Simulation summary

H3PO4-assisted water attack on the H-rich nitride or polysilazane model cluster SiH(NH2)2-NHSiH3 in the aqueous phase with rupture of the Si–N bond, associative pathway, 3 additional explicit waters, etchant concentration 1 mol/L
functional: PBE0-D3(BJ)/SMD//B3LYP-D4
remark: this method missed its lab check; probably overstates the barrier, as another protonated group would leave first; another of the molecules may react from a side branch more easily; ωB97M-V's Si-N barriers are far below those from measured etch rates
effective activation Gibbs energy at 25 °C (maximum rise above the lowest preceding minimum, reactants included): 48.3 kJ/mol
log10(k_Eyring/s⁻¹) per bond at 25 °C with 1 mol/L etchant: 4.3

Ge-H bond cleavage of cluster GeH2(GeH3)-H (Ge model) by H2O(aq) helped by H3PO4, explicit solvation by 3 extra waters, 1 molar etchant, direct channel, not via an adduct
functional: ωB97M-V/SMD//B3LYP-D4
remark: this method missed its lab check; ωB97M-V's barriers for Ge and SiGe are far above those from measured etch rates
effective activation Gibbs energy at 25 °C (maximum rise above the lowest preceding minimum, reactants included): 155.5 kJ/mol
log10(k_Eyring/s⁻¹) per bond at 25 °C with 1 mol/L etchant: -14.4
log10 of the bimolecular Eyring rate constant per bond (L mol⁻¹ s⁻¹, 25 °C, dilute limit): -14.4

Si–N bond cleavage in the silicon nitride cluster model Si(NHSiH3)(NH2)2-NH2 by F⁻ with NH4⁺ in aqueous solution, associative route in 1 M pre-associated etchant with 3 extra explicit solvent waters
functional: r2SCAN-D4/SMD//B3LYP-D4
remark: this method missed its lab check; ωB97M-V's Si-N barriers are far below those from measured etch rates
effective activation Gibbs energy at 25 °C (maximum rise above the lowest preceding minimum, reactants included): 36.3 kJ/mol
per-bond log10 TST rate (rate in s⁻¹) for 1 M preassociated etchant at T = 25 °C: 6.4

the aqueous cleavage of the Mo-N bond of MoO2(OH)-NHMoO2OH (a cluster model of the oxidised surface of a nitride of Mo) by OH⁻, 3 further explicit waters, etchant at 1 mol/L, hydrolysis
functional: LC-ωPBE-D3(BJ)/SMD//B3LYP-D4
remark: this method missed its lab check; the metal has fewer neighbors than in many solids, so may react far more easily than its film; the metal may hold too few waters; ωB97M-V's barriers on metals are below measured ones; forms with a further bridge, which can be much lower, were left out
effective activation Gibbs energy at 25 °C (maximum rise above the lowest preceding minimum, reactants included): 4.6 kJ/mol
log10(k_Eyring/s⁻¹) per bond at 25 °C with 1 mol/L etchant: 12.0

hydrolytic cleavage of the germanium–oxygen bond of the GeO2 model compound Ge(OH)3-OGe(OH)3 by H3O⁺ in aqueous acid, 6 additional explicit water molecules, 1 M etchant, associative pathway, not the lowest path found
functional: ωB97M-V/SMD//B3LYP-D4
remark: this method missed its lab check; probably too high, as the hydronium must stay beside the bond
effective activation Gibbs energy at 25 °C (maximum rise above the lowest preceding minimum, reactants included): 66.6 kJ/mol

aqueous cleavage of the Si-Si bond of SiF-Si at a corner of a ten-atom cage cut from silicon and capped with H, as on a (111) face (a cluster model of silicon) by F⁻ with NH4⁺, associative route in 1 M pre-associated etchant with 3 extra explicit solvent waters
functional: LC-ωPBE-D3(BJ)/SMD//B3LYP-D4
remark: this method missed its lab check; B3LYP-D4 and ωB97M-V disagree, so the saddle may be misplaced
effective activation Gibbs energy at 25 °C (maximum rise above the lowest preceding minimum, reactants included): 106.3 kJ/mol
per-bond log10 TST rate (rate in s⁻¹) for 1 M preassociated etchant at T = 25 °C: -5.8

acid hydrolysis of the Ge–O bond in Ge(OH)3-OSiH3 (a cluster model of SiGe oxide) with aqueous H3O⁺, associative pathway, 6 additional explicit waters, etchant concentration 1 mol/L
functional: PBE0-D3(BJ)/SMD//B3LYP-D4
remark: this method missed its lab check; probably too high, as the hydronium must stay beside the bond
effective activation Gibbs energy at 25 °C (maximum rise above the lowest preceding minimum, reactants included): 48.7 kJ/mol
log10(k_Eyring/s⁻¹) per bond at 25 °C with 1 mol/L etchant: 4.3

Ge-Ge bond cleavage by HF in the germanium cluster model Ge(OH)2F-GeH3 in water, 3 additional explicit water molecules, 1 M etchant, associative pathway, not the lowest path found
functional: ωB97M-V/SMD//B3LYP-D4
remark: this method missed its lab check; the vibrations don't confirm a saddle; ωB97M-V's barriers for Ge and SiGe are far above those from measured etch rates
effective activation Gibbs energy at 25 °C (maximum rise above the lowest preceding minimum, reactants included): 176.5 kJ/mol

aqueous reaction between HF and SiF3-C(SiH3)3 (a cluster analogue of SiC or SiCO) that breaks the Si–C linkage, associative pathway, 3 additional explicit waters, etchant concentration 1 mol/L
functional: LC-ωPBE-D3(BJ)/SMD//B3LYP-D4
remark: this method missed its lab check
effective activation Gibbs energy at 25 °C (maximum rise above the lowest preceding minimum, reactants included): 142.9 kJ/mol
log10(k_Eyring/s⁻¹) per bond at 25 °C with 1 mol/L etchant: -12.2

solution-phase oxidation of the Si-Si linkage of Si(OH)3-Si(SiH3)(GeH3)2 (a molecular cluster representing SiGe) by CH3C(O)OOH in water, 3 extra explicit H2O, [etchant] = 1 M, multistep oxidation pathway
functional: ωB97M-V/C-PCM//B3LYP-D4
remark: this method missed its lab check
effective activation Gibbs energy at 25 °C (maximum rise above the lowest preceding minimum, reactants included): 80.5 kJ/mol
log10(k_Eyring/s⁻¹) per bond at 25 °C with 1 mol/L etchant: -1.3

H2SO5-induced oxidation in water of the Ge–Si linkage in a GeH3–SiH3 cluster representing SiGe, 3 additional explicit water molecules, 1 M preassociated etchant, single-step oxidation
functional: LC-ωPBE-D3(BJ)/SMD//B3LYP-D4
remark: this method missed its lab check; ωB97M-V's barriers for Ge and SiGe are far above those from measured etch rates
effective activation Gibbs energy at 25 °C (maximum rise above the lowest preceding minimum, reactants included): 145.5 kJ/mol
per-bond log10 TST rate (rate in s⁻¹) for 1 M preassociated etchant at T = 25 °C: -12.7

aqueous cleavage of the Si-Sb bond of Si(OH)3-SbH2 (a cluster model of antimony-doped silicon) by F⁻, associative pathway, 3 additional explicit waters, etchant concentration 1 mol/L
functional: PBE0-D3(BJ)/SMD//B3LYP-D4
remark: this method missed its lab check
effective activation Gibbs energy at 25 °C (maximum rise above the lowest preceding minimum, reactants included): 44.5 kJ/mol
log10(k_Eyring/s⁻¹) per bond at 25 °C with 1 mol/L etchant: 5.0